Relaxed structures from a DFT study of interstitial O near the interface of Al2O3 on GaN(0001)

They can include metastable forms and reference structures, such as a clean host or a free molecule. Learned potentials proposed many of the starting structures, and made any amorphous part.

A periodic cell (Al52Ga75H4N75O80, charge -2), relaxed in r2SCAN:
286
Lattice="11.4785 0 0 -0.4415 11.47 0 -0.3313 -0.3754 23.6772" pbc="T T T"
N 3.447 0.906 0.002
N 5.622 3.257 0.005
N 7.888 5.515 0.043
N 8.766 2.472 0.123
N 2.551 4.018 0.106
N 10.977 4.801 0.088
N 4.772 6.277 0.15
N 0.823 10.105 0.052
N 6.563 0.191 0.24
N 0.363 1.7 0.198
N 1.707 7.078 0.246
N 6.992 8.572 0.152
N 3.932 9.383 0.167
N 10.071 7.843 0.298
N 9.178 10.896 0.314
Ga 5.182 1.499 0.682
Ga 2.181 2.207 0.712
Ga 7.385 3.755 0.672
Ga 2.573 10.636 0.736
Ga 10.504 3.031 0.75
Ga 4.337 4.491 0.751
Ga 1.236 5.259 0.782
Ga 9.608 6.013 0.784
Ga 6.575 6.768 0.753
Ga 3.509 7.591 0.79
Ga 0.366 8.375 0.827
Ga 5.69 9.84 0.811
Ga 10.993 11.348 0.8
Ga 8.324 0.746 0.852
Ga 8.708 9.088 0.887
N 5.199 1.453 2.675
N 2.127 2.213 2.683
N 10.521 2.985 2.713
N 7.412 3.741 2.678
N 4.322 4.504 2.718
N 1.24 5.278 2.734
N 9.63 6.025 2.744
N 6.543 6.8 2.723
N 3.452 7.576 2.739
N 2.558 10.633 2.71
N 10.972 11.386 2.747
N 8.301 0.702 2.783
N 0.371 8.344 2.768
N 8.738 9.098 2.813
N 5.662 9.867 2.756
Ga 3.445 0.944 3.345
Ga 5.654 3.227 3.33
Ga 7.855 5.513 3.345
Ga 4.775 6.289 3.348
Ga 6.519 0.193 3.366
Ga 0.367 1.71 3.358
Ga 8.745 2.497 3.361
Ga 2.559 3.99 3.353
Ga 10.957 4.761 3.376
Ga 1.689 7.056 3.383
Ga 10.076 7.811 3.382
Ga 6.967 8.579 3.396
Ga 3.882 9.367 3.364
Ga 0.814 10.123 3.402
Ga 9.196 10.893 3.391
N 6.518 0.183 5.317
N 3.426 0.939 5.306
N 0.354 1.699 5.316
N 8.748 2.475 5.319
N 5.645 3.227 5.293
N 2.541 3.989 5.314
N 10.948 4.754 5.329
N 7.853 5.525 5.298
N 4.761 6.299 5.303
N 1.669 7.051 5.334
N 10.07 7.813 5.333
N 6.968 8.594 5.339
N 3.868 9.363 5.317
N 0.794 10.113 5.348
N 9.193 10.884 5.339
Ga 8.293 0.681 5.948
Ga 7.411 3.744 5.936
Ga 4.316 4.508 5.918
Ga 6.533 6.8 5.941
Ga -0.081 -0.079 5.993
Ga 5.186 1.448 5.952
Ga 2.109 2.206 5.976
Ga 10.516 2.97 5.972
Ga 1.227 5.269 5.981
Ga 9.616 6.029 5.953
Ga 3.436 7.577 5.951
Ga 0.349 8.329 5.989
Ga 8.747 9.094 5.966
Ga 5.632 9.868 5.961
Ga 2.552 10.633 5.988
N -0.076 -0.092 7.944
N 8.286 0.66 7.893
N 5.163 1.442 7.899
N 2.093 2.203 7.936
N 10.519 2.956 7.928
N 7.41 3.742 7.879
N 4.303 4.516 7.858
N 1.208 5.269 7.945
N 9.604 6.022 7.895
N 6.535 6.811 7.879
N 3.423 7.582 7.895
N 0.339 8.324 7.939
N 8.754 9.088 7.909
N 5.615 9.868 7.904
N 2.534 10.631 7.938
Ga 6.507 0.184 8.544
Ga 8.732 2.444 8.505
Ga 5.628 3.235 8.481
Ga 2.557 3.988 8.537
Ga 7.842 5.533 8.542
Ga 4.761 6.306 8.486
Ga 6.968 8.61 8.515
Ga 3.405 0.933 8.616
Ga 0.344 1.671 8.634
Ga 10.896 4.756 8.576
Ga 1.674 7.066 8.573
Ga 10.053 7.786 8.58
Ga 3.851 9.36 8.584
Ga 0.789 10.093 8.634
Ga 9.191 10.874 8.57
N 8.723 2.433 10.428
N 5.624 3.249 10.398
N 4.769 6.321 10.399
N 6.969 8.644 10.439
N 6.482 0.207 10.479
N 2.572 4 10.488
N 10.856 4.75 10.543
N 7.811 5.531 10.491
N 1.684 7.051 10.532
N 10.039 7.746 10.519
N 3.828 9.363 10.531
N 9.205 10.874 10.503
N 3.361 0.94 10.582
N 0.326 1.644 10.621
N 0.796 10.041 10.588
Ga 7.399 3.717 10.983
Ga 4.358 4.556 11.033
Ga 1.202 5.255 11.004
Ga 8.271 0.654 11.149
Ga 5.157 1.49 11.125
Ga 10.444 2.93 11.102
Ga 6.5 6.848 11.074
Ga 8.748 9.1 11.086
Ga 5.623 9.889 11.092
Ga 2.079 2.259 11.238
Ga 3.47 7.556 11.151
Ga 0.309 8.254 11.224
Ga 9.511 6.023 11.318
Ga 2.518 10.618 11.303
Ga -0.534 11.28 11.328
H 8.324 0.626 12.678
O 7.369 3.401 12.81
O 1.009 5.209 12.824
O 6.569 7.317 12.836
O 4.996 1.827 12.898
O 4.721 4.678 12.869
O 3.835 7.317 12.937
O 8.986 8.958 12.908
O 5.365 9.886 12.908
O 1.693 2.759 13.011
O 10.287 3.054 13.022
O 0.1 7.895 13.06
O -0.321 10.771 13.093
O 8.957 6.075 13.151
O 2.585 10.787 13.197
Al 5.691 3.295 13.529
Al 0.278 3.812 13.731
Al 8.122 7.643 13.701
Al 8.69 2.877 13.877
Al 5.255 8.184 13.852
Al 0.732 6.53 13.965
Al 10.469 9.261 14.036
Al 4.218 10.735 13.989
Al 3.897 5.832 14.07
Al 1.179 11.079 14.541
Al 2.537 2.822 14.567
O 8.477 1.306 14.709
O 11.052 5.321 14.766
O 2.272 6.313 14.842
O 6.912 8.488 14.903
O 3.734 4.058 15.039
Al 9.195 5.681 15.037
O 4.312 9.262 14.993
O 2.76 1.236 15.072
O 6.34 3.063 15.136
O 5.052 6.687 15.075
O 9.532 7.584 15.089
O 0.435 9.432 15.109
O 5.25 0.433 15.206
O 9.251 10.228 15.213
O 0.282 0.685 15.258
O 8.903 3.9 15.253
Al 9.975 0.467 15.391
O 0.956 3.324 15.381
Al 6.815 1.217 15.581
O 7.472 5.808 15.792
Al 7.805 9.599 16.005
O 2.281 10.596 16.078
Al 6.419 7.198 16.172
Al 3.801 0.604 16.398
Al 7.369 3.961 16.446
Al -0.157 4.855 16.533
Al 0.478 1.881 16.641
Al 2.347 6.453 16.618
O 7.045 11.056 16.586
Al 4.365 3.975 16.711
Al 3.899 9.269 16.678
Al 1.095 9.377 16.789
O 10.168 1.399 16.867
O 9.761 5.798 16.935
Al 9.664 7.617 16.991
O 2.508 8.161 16.99
O 0.76 6.149 17.128
O 7.989 8.258 17.149
O 6.853 1.957 17.174
O 3.963 2.304 17.263
O 5.251 8.053 17.342
O 10.878 8.889 17.422
O 5.893 4.527 17.451
O 3.287 5.218 17.507
O -0.128 3.434 17.601
O 4.153 10.836 17.605
O 8.554 3.846 17.901
O 1.553 1.308 17.98
Al 7.192 0.529 18.075
Al 9.556 2.442 18.13
O 1.627 9.9 18.577
Al 9.104 5.389 18.687
O 8.559 1.148 18.933
Al 3.426 2.355 18.961
O 9.758 7.193 18.984
Al 5.085 7.719 19.058
Al 10.351 9.31 19.071
Al 1.585 0.013 19.218
Al 5.916 4.678 19.248
O 2.173 3.634 19.346
O -0.565 11.023 19.312
O 5.985 10.966 19.335
Al 0.334 3.455 19.415
Al 2.949 5.324 19.38
O 8.772 10.091 19.444
Al 4.168 10.719 19.413
O 4.68 6.051 19.521
O 1.726 6.656 19.539
O 3.801 8.856 19.545
O 10.645 2.144 19.591
O 10.715 4.927 19.576
Al 1.973 8.472 19.641
O 3.405 0.674 19.652
O 4.862 3.277 19.713
O 7.554 5.269 19.738
Al 9.94 0.469 19.763
Al -0.141 6.664 19.792
O 6.506 8.183 19.939
Al 7.148 9.775 19.866
O 0.13 8.508 20.098
O 1.591 -0.23 21.186
O 0.589 3.616 21.343
O 3.074 5.122 21.317
O 6.754 2.072 21.398
O 4.015 10.685 21.367
O 9.396 0.632 21.496
O 2.054 8.686 21.487
O 3.461 2.311 21.624
Al 5.275 2.946 21.593
O 8.975 3.861 21.59
O 5.843 4.769 21.558
Al 7.637 5.156 21.639
O 10.834 6.355 21.574
Al 3.182 0.494 21.695
O 8.053 6.953 21.736
O 7.264 9.797 21.659
Al 10.636 4.545 21.834
O 4.875 7.663 21.779
O 10.073 9.28 21.803
Al 0.499 9.613 21.758
Al 8.384 2.132 21.901
Al 2.273 3.645 21.893
Al 4.512 5.916 21.941
Al 6.664 8.106 21.868
Al 3.697 9.028 21.962
Al 9.671 7.546 22.14
Al 8.797 10.475 22.17
H 6.264 -0.204 22.895
H 0.015 1.297 22.854
H 1.358 6.734 22.902

A periodic cell (Al52Ga75H4N75O80), relaxed in r2SCAN:
286
Lattice="11.4785 0 0 -0.4415 11.47 0 -0.3313 -0.3754 23.6772" pbc="T T T"
N 7.894 5.505 0.041
N 8.769 2.465 0.117
N 2.557 4.016 0.076
N 10.989 4.787 0.094
N 0.822 10.095 0.055
N 6.566 0.18 0.24
N 0.366 1.694 0.193
N 4.784 6.276 0.192
N 6.995 8.558 0.153
N 3.931 9.37 0.198
N 1.712 7.071 0.251
N 10.08 7.833 0.27
N 9.183 10.899 0.278
Ga 5.194 1.497 0.689
Ga 2.186 2.209 0.699
Ga 7.384 3.749 0.677
Ga 2.574 10.638 0.749
Ga 8.327 0.738 0.849
Ga 10.506 3.02 0.76
Ga 4.338 4.478 0.754
Ga 1.249 5.25 0.788
Ga 9.613 6.005 0.783
Ga 6.591 6.757 0.779
Ga 3.506 7.581 0.824
Ga 0.368 8.362 0.832
Ga 5.697 9.832 0.826
Ga 10.991 11.346 0.798
Ga 8.719 9.086 0.872
N 5.199 1.453 2.676
N 2.123 2.212 2.675
N 10.514 2.982 2.718
N 7.407 3.739 2.679
N 4.319 4.499 2.719
N 1.239 5.274 2.737
N 9.626 6.024 2.743
N 6.545 6.796 2.739
N 2.552 10.632 2.715
N 10.964 11.384 2.744
N 8.298 0.7 2.779
N 3.447 7.573 2.762
N 0.364 8.339 2.769
N 8.737 9.098 2.801
N 5.66 9.864 2.766
Ga 3.441 0.946 3.344
Ga 5.651 3.226 3.337
Ga 6.517 0.193 3.37
Ga 0.363 1.708 3.356
Ga 8.736 2.494 3.365
Ga 2.557 3.987 3.356
Ga 10.952 4.76 3.377
Ga 7.854 5.508 3.358
Ga 4.774 6.283 3.358
Ga 1.681 7.052 3.391
Ga 10.069 7.809 3.384
Ga 6.967 8.578 3.403
Ga 3.879 9.367 3.374
Ga 0.805 10.121 3.4
Ga 9.188 10.892 3.395
N 6.507 0.189 5.322
N 3.417 0.942 5.308
N 0.339 1.701 5.32
N 8.729 2.479 5.326
N 5.636 3.231 5.3
N 2.534 3.993 5.318
N 10.935 4.759 5.332
N 7.842 5.524 5.315
N 4.753 6.3 5.314
N 1.656 7.052 5.342
N 10.056 7.814 5.339
N 6.955 8.597 5.349
N 3.858 9.366 5.329
N 0.776 10.113 5.348
N 9.174 10.889 5.347
Ga 4.309 4.509 5.923
Ga 11.38 -0.079 5.986
Ga 8.274 0.691 5.959
Ga 5.176 1.456 5.953
Ga 2.099 2.21 5.967
Ga 10.496 2.976 5.967
Ga 7.396 3.746 5.955
Ga 1.214 5.269 5.978
Ga 9.603 6.03 5.961
Ga 6.522 6.804 5.952
Ga 3.423 7.576 5.951
Ga 0.335 8.328 5.987
Ga 8.733 9.096 5.966
Ga 5.623 9.878 5.966
Ga 2.534 10.635 5.978
N 8.254 0.681 7.916
N 5.145 1.459 7.905
N 2.079 2.209 7.932
N 10.486 2.971 7.929
N 7.384 3.747 7.911
N 4.295 4.522 7.867
N 1.191 5.27 7.948
N 9.584 6.026 7.913
N 6.517 6.823 7.9
N 3.401 7.583 7.902
N 0.321 8.32 7.948
N 8.733 9.091 7.915
N 5.601 9.893 7.92
N 2.501 10.633 7.935
N -0.107 -0.09 7.951
Ga 8.71 2.462 8.537
Ga 5.602 3.242 8.514
Ga 2.549 3.999 8.525
Ga 4.741 6.31 8.488
Ga 6.948 8.627 8.521
Ga 6.474 0.214 8.572
Ga 3.396 0.931 8.588
Ga 0.318 1.693 8.581
Ga 10.884 4.763 8.579
Ga 7.82 5.537 8.557
Ga 1.654 7.059 8.575
Ga 10.033 7.793 8.578
Ga 3.831 9.368 8.556
Ga 0.758 10.088 8.617
Ga 9.146 10.88 8.551
N 4.738 6.334 10.41
N 6.423 0.269 10.534
N 8.704 2.461 10.478
N 5.583 3.26 10.452
N 2.572 4.001 10.476
N 7.781 5.542 10.524
N 10.019 7.755 10.527
N 6.945 8.682 10.456
N 3.796 9.384 10.498
N 9.141 10.884 10.496
N 3.353 0.917 10.554
N 0.299 1.675 10.572
N 10.849 4.763 10.56
N 1.663 7.032 10.556
N 0.728 10.034 10.616
Ga 7.354 3.729 11.041
Ga 1.198 5.221 11.03
Ga -0.149 -0.124 11.147
Ga 2.081 2.239 11.132
Ga 10.437 2.956 11.138
Ga 4.335 4.58 11.084
Ga 6.466 6.877 11.054
Ga 3.447 7.592 11.11
Ga 8.732 9.105 11.11
Ga 5.579 9.929 11.085
Ga 8.226 0.681 11.172
Ga 5.075 1.544 11.198
Ga 0.288 8.213 11.237
Ga 9.503 6.026 11.288
Ga 2.478 10.607 11.256
H 8.283 0.601 12.701
O 6.515 7.367 12.821
O 1.86 2.504 12.943
O 7.278 3.359 12.863
O 4.731 4.816 12.927
O 1.116 4.999 12.864
O 3.811 7.502 12.915
O 9.051 8.874 12.936
O 5.271 9.984 12.898
O 4.634 2.052 12.996
O 10.84 10.819 13.043
O 10.385 2.994 13.066
O 0.155 7.767 13.108
O 2.473 10.763 13.139
O 9.009 6.091 13.163
Al 8.061 7.602 13.647
Al 5.598 3.381 13.769
Al 0.534 3.502 13.818
Al 5.241 8.369 13.83
Al 8.714 2.907 13.861
Al 3.954 6.071 13.969
Al 0.81 6.341 13.958
Al 4.121 10.894 13.993
O 0.144 0.39 14.05
Al 10.533 9 14.165
Al 3.033 2.326 14.273
O 8.649 1.32 14.714
Al 1.328 11.083 14.665
O 2.364 6.253 14.838
O -0.234 5.124 14.877
O 6.962 8.574 14.855
O 5.606 0.456 14.971
O 4.093 3.632 15.01
Al 9.348 5.706 14.962
O 4.213 9.415 15.011
O 3.263 0.71 15.064
O 5.062 6.857 15.061
O 9.747 7.559 15.145
O 0.63 9.457 15.068
Al 10.111 0.418 15.199
O 6.65 2.971 15.209
O 8.97 3.987 15.174
O 9.425 10.168 15.212
O 1.365 2.691 15.277
Al 7.048 1.166 15.568
O 7.51 5.912 15.621
Al 7.953 9.581 15.962
Al 6.49 7.284 16.134
Al 7.459 4.192 16.295
O 1.341 -0.011 16.458
Al 4.562 0.867 16.507
O 7.229 11.048 16.509
O 10.558 1.357 16.601
Al 2.305 6.622 16.594
Al 4.274 3.993 16.746
Al -0.176 4.991 16.691
Al 4.021 9.162 16.708
Al 0.872 1.762 16.812
O 9.701 5.769 16.94
O 2.448 8.372 16.891
Al 0.902 9.647 16.904
O 0.677 6.407 17.068
Al 9.715 7.588 17.087
O 8.01 8.207 17.076
O 6.177 1.452 17.191
O 3.758 2.357 17.316
O 5.314 8.053 17.345
O 5.908 4.5 17.357
O 3.231 5.318 17.404
O 0.034 3.436 17.459
O 10.786 8.995 17.461
O 4.007 10.786 17.464
O 8.552 3.731 17.729
Al 9.716 2.404 17.842
Al 7.17 0.339 18.03
O 8.617 1.103 18.528
O 1.464 1.658 18.599
O 1.607 9.979 18.637
Al 9.118 5.267 18.689
O 9.758 7.165 18.964
Al 3.342 2.367 19.075
Al 5.107 7.689 19.069
Al 10.321 9.357 19.148
Al 5.929 4.633 19.181
Al 0.43 3.317 19.348
O 5.943 10.815 19.251
Al 1.56 0.047 19.397
O 2.23 3.8 19.39
O 10.801 4.899 19.403
Al 2.97 5.408 19.384
O 4.706 6.017 19.426
O 3.789 8.828 19.425
O 8.712 10.116 19.383
Al 4.113 10.668 19.369
O -0.604 11.068 19.386
O 10.507 2.21 19.452
O 1.739 6.704 19.48
Al 1.959 8.499 19.641
Al 9.857 0.531 19.664
O 3.472 0.627 19.658
O 4.883 3.266 19.689
O 7.58 5.169 19.684
Al -0.132 6.637 19.753
O 6.535 8.104 19.937
Al 7.136 9.701 19.879
O 0.127 8.5 20.087
O 1.613 -0.233 21.243
O 0.576 3.537 21.302
O 3.074 5.189 21.344
O 9.311 0.641 21.392
O 6.763 2.085 21.353
O 4.028 10.625 21.355
O 3.446 2.316 21.548
O 10.821 6.292 21.513
O 2.066 8.685 21.475
Al 5.285 2.959 21.564
O 8.993 3.857 21.578
O 5.845 4.788 21.552
Al 7.642 5.134 21.642
O 7.261 9.765 21.648
Al 3.234 0.476 21.712
O 8.059 6.921 21.713
O 4.866 7.652 21.752
O 10.058 9.27 21.753
Al 0.506 9.6 21.79
Al 8.375 2.145 21.907
Al 2.27 3.673 21.852
Al 10.659 4.492 21.863
Al 6.667 8.071 21.89
Al 4.519 5.911 22.01
Al 3.693 9.008 22.018
Al 9.682 7.513 22.112
Al 8.79 10.486 22.133
H 0.026 1.3 22.848
H 6.263 -0.223 22.895
H 1.383 6.723 22.907
N 3.134 0.528 23.673
N 5.291 2.876 23.659

A periodic cell (Al52Ga75H4N75O80), relaxed in r2SCAN:
286
Lattice="11.4785 0 0 -0.4415 11.47 0 -0.3313 -0.3754 23.6772" pbc="T T T"
N 8.732 2.446 0.124
N 2.527 3.998 0.063
N 10.951 4.761 0.13
N 7.853 5.472 0.051
N 0.757 10.002 0.129
N 6.527 0.166 0.234
N 0.324 1.667 0.231
N 4.739 6.27 0.176
N 6.947 8.548 0.151
N 3.884 9.367 0.168
N 1.669 7.037 0.264
N 10.012 7.776 0.346
N 9.143 10.883 0.283
Ga 5.151 1.48 0.673
Ga 2.144 2.188 0.691
Ga 7.348 3.721 0.694
Ga 4.31 4.463 0.749
Ga 2.515 10.613 0.733
Ga 10.471 2.985 0.782
Ga 1.221 5.214 0.808
Ga 9.559 5.954 0.835
Ga 6.554 6.739 0.774
Ga 3.466 7.574 0.816
Ga 5.651 9.82 0.823
Ga 10.952 11.312 0.823
Ga 8.292 0.719 0.856
Ga 0.309 8.294 0.894
Ga 8.671 9.076 0.893
N 5.172 1.432 2.66
N 2.107 2.192 2.667
N 10.492 2.959 2.734
N 7.387 3.715 2.689
N 4.299 4.484 2.712
N 1.22 5.246 2.749
N 6.524 6.777 2.734
N 2.527 10.615 2.702
N 8.277 0.681 2.783
N 9.6 5.989 2.779
N 3.423 7.557 2.753
N 0.337 8.299 2.813
N 8.71 9.081 2.816
N 5.634 9.846 2.758
N 10.939 11.358 2.762
Ga 3.42 0.926 3.34
Ga 5.629 3.205 3.333
Ga 6.496 0.176 3.366
Ga 0.347 1.684 3.359
Ga 8.717 2.472 3.38
Ga 2.544 3.962 3.361
Ga 10.935 4.731 3.4
Ga 7.825 5.484 3.375
Ga 4.753 6.267 3.354
Ga 1.668 7.022 3.407
Ga 10.035 7.783 3.408
Ga 6.942 8.56 3.407
Ga 3.856 9.352 3.37
Ga 0.785 10.095 3.405
Ga 9.165 10.872 3.41
N 6.508 0.173 5.315
N 3.416 0.926 5.299
N 0.34 1.683 5.318
N 8.73 2.459 5.335
N 5.635 3.214 5.293
N 2.534 3.973 5.32
N 7.836 5.506 5.324
N 4.752 6.283 5.308
N 1.659 7.028 5.35
N 6.954 8.581 5.349
N 3.858 9.349 5.32
N 0.776 10.093 5.347
N 10.935 4.738 5.35
N 10.047 7.796 5.353
N 9.171 10.871 5.354
Ga 5.177 1.439 5.945
Ga 4.311 4.492 5.922
Ga 3.426 7.559 5.949
Ga 8.276 0.672 5.968
Ga 2.097 2.189 5.97
Ga 10.5 2.951 5.979
Ga 7.396 3.727 5.959
Ga 1.218 5.248 5.989
Ga 9.6 6.011 5.973
Ga 6.521 6.789 5.953
Ga 0.334 8.308 5.986
Ga 8.732 9.082 5.982
Ga 5.625 9.864 5.961
Ga 2.535 10.619 5.971
Ga 10.94 11.374 5.987
N -0.085 -0.106 7.94
N 8.282 0.663 7.921
N 5.169 1.446 7.891
N 2.092 2.191 7.93
N 10.51 2.946 7.937
N 7.406 3.733 7.91
N 4.314 4.508 7.866
N 9.598 6.014 7.92
N 6.537 6.812 7.896
N 3.422 7.57 7.895
N 0.339 8.305 7.938
N 8.754 9.085 7.929
N 5.626 9.882 7.909
N 2.526 10.621 7.917
N 1.211 5.255 7.956
Ga 8.732 2.445 8.543
Ga 5.627 3.225 8.506
Ga 2.57 3.975 8.523
Ga 4.764 6.3 8.482
Ga 6.968 8.615 8.522
Ga 3.858 9.359 8.535
Ga 6.501 0.203 8.565
Ga 3.421 0.921 8.57
Ga 0.337 1.659 8.61
Ga 10.898 4.743 8.573
Ga 7.834 5.526 8.561
Ga 1.674 7.053 8.567
Ga 10.057 7.783 8.583
Ga 0.782 10.077 8.603
Ga 9.185 10.874 8.579
N 5.626 3.246 10.438
N 4.78 6.329 10.401
N 6.471 0.268 10.518
N 3.4 0.917 10.525
N 8.74 2.451 10.48
N 2.605 3.978 10.477
N 10.874 4.745 10.546
N 7.808 5.535 10.525
N 1.699 7.032 10.55
N 10.061 7.754 10.534
N 6.978 8.672 10.454
N 3.851 9.377 10.471
N 9.209 10.887 10.523
N 0.333 1.628 10.596
N 0.795 10.017 10.564
Ga 7.393 3.718 11.039
Ga 4.378 4.566 11.047
Ga 1.227 5.217 10.976
Ga 2.112 2.207 11.133
Ga 10.48 2.929 11.127
Ga 6.505 6.874 11.08
Ga 3.49 7.593 11.08
Ga 8.766 9.111 11.094
Ga 5.622 9.935 11.066
Ga 8.275 0.669 11.184
Ga 5.117 1.532 11.186
Ga 0.334 8.236 11.237
Ga 2.532 10.602 11.195
Ga 9.535 6.023 11.273
Ga -0.515 11.267 11.289
H 8.311 0.6 12.715
O 1.137 5.024 12.807
O 6.587 7.4 12.844
O 7.332 3.347 12.862
O 4.851 4.826 12.867
O 3.909 7.532 12.879
O 9.072 8.972 12.921
O 5.318 10.044 12.875
O 4.684 2.029 12.983
O 1.862 2.423 12.957
O 10.439 3.013 13.068
O 9.05 6.143 13.131
O 0.225 7.843 13.132
O -0.246 10.703 13.081
O 2.552 10.819 13.07
Al 5.648 3.367 13.738
Al 0.594 3.561 13.734
Al 8.148 7.677 13.672
Al 5.303 8.435 13.798
Al 8.773 2.93 13.867
Al 4.082 6.078 13.889
Al 0.876 6.383 13.897
Al 4.142 10.952 13.97
Al 10.573 9.2 14.065
Al 3.019 2.374 14.333
Al 1.142 11.096 14.287
O 8.706 1.362 14.732
O 2.47 6.206 14.705
O -0.234 5.281 14.828
O 6.968 8.653 14.85
O 4.165 3.691 14.936
Al 9.394 5.766 14.91
O 5.623 0.503 14.982
O 4.274 9.463 14.97
O 3.181 0.728 15.133
O 8.982 4.064 15.148
O 5.079 6.878 15.084
O 9.624 7.661 15.099
O 0.497 0.778 15.166
O 6.674 3.011 15.223
O 1.497 3.142 15.241
O 0.713 9.562 15.199
O 9.479 10.292 15.207
Al 10.215 0.55 15.351
Al 7.093 1.209 15.578
O 7.559 5.997 15.668
Al 7.995 9.671 15.909
Al 6.505 7.359 16.133
Al 7.485 4.265 16.263
Al 2.531 6.56 16.428
Al 4.583 0.891 16.475
Al 0.726 2.101 16.533
O 7.317 11.126 16.546
Al -0.058 5.221 16.622
O 10.405 1.642 16.731
Al 4.36 4.035 16.664
Al 4.126 9.223 16.659
O 0.803 6.754 16.756
O 2.694 8.249 16.825
Al 0.96 8.86 16.809
O 9.791 5.847 16.93
Al 9.562 7.615 17.053
O 7.953 8.338 17.095
O 6.228 1.474 17.204
O 3.91 2.431 17.219
O 5.935 4.596 17.328
O 3.211 5.254 17.382
O 5.353 8.106 17.365
O 10.739 8.879 17.407
O 0.226 3.719 17.459
O 4.044 10.807 17.452
O 8.532 3.842 17.748
O 1.64 1.482 17.954
Al 9.561 2.462 18.001
Al 7.205 0.377 18.065
O 1.523 9.821 18.393
O 8.582 1.161 18.733
Al 9.075 5.358 18.695
Al 1.586 0.042 18.923
Al 3.383 2.381 18.903
O 9.64 7.165 18.981
Al 10.36 9.445 19.032
O -0.587 11.148 19.037
Al 5.898 4.684 19.147
Al 5.063 7.727 19.072
O 5.983 10.796 19.239
Al 0.369 3.536 19.338
Al 4.165 10.707 19.349
O 10.628 2.258 19.433
O 2.2 3.705 19.368
O 10.729 4.98 19.434
Al 2.919 5.384 19.367
O 4.641 6.052 19.392
O 1.636 6.708 19.447
O 3.524 0.676 19.511
O 3.74 8.874 19.452
O 8.785 10.136 19.491
O 4.859 3.314 19.639
Al 1.905 8.526 19.641
Al 9.96 0.559 19.714
O 7.535 5.187 19.703
Al -0.261 6.703 19.831
O 6.503 8.107 19.942
Al 7.177 9.679 19.87
O 0.042 8.544 20.087
O 1.701 0.21 20.804
O 6.742 2.118 21.339
O 0.556 3.658 21.29
O 3.022 5.208 21.299
O 4.008 10.691 21.317
O 9.315 0.652 21.412
O 1.976 8.858 21.444
Al 5.268 2.994 21.542
O 0.565 -0.269 21.572
O 3.489 2.371 21.558
O 8.968 3.852 21.581
O 5.784 4.807 21.554
Al 7.584 5.109 21.649
O 10.753 6.313 21.571
O 7.217 9.772 21.645
Al 3.285 0.58 21.663
O 7.96 6.891 21.741
O 4.79 7.68 21.73
Al 2.25 3.68 21.843
O 9.934 9.143 21.85
Al 8.348 2.134 21.918
Al 10.614 4.502 21.924
Al 6.604 8.083 21.89
Al 0.295 9.445 21.886
Al 4.461 5.931 21.998
Al 3.641 9.068 21.989
Al 8.76 10.473 22.131
Al 9.553 7.448 22.207
H 6.244 -0.242 22.891
H -0.02 1.202 22.89
H 1.313 6.677 22.921
N 3.072 0.505 23.612
N 5.264 2.861 23.664
